First-principles data

- underdense amorphous InGaZnO4 of density 5.24 g/cm³, O atom (neighbours Zn at 1.81 Å (which has 3 O), Ga at 1.84 Å (4 O), In at 2.07 Å (4 O); 2.31 Å from the defect) at an O vacancy (charge +2; the missing O was bonded to 2 In and 2 Zn; nearest metals In at 2.4 Å, Zn at 2.4 Å, Zn at 2.5 Å, In at 2.7 Å and Ga at 3.4 Å): LAK on r2SCAN geometries (remark: such values missed their lab check; a learned potential made the glass) quadrupole coupling C_Q of ¹⁷O 5.73 MHz, field-gradient asymmetry η 0.14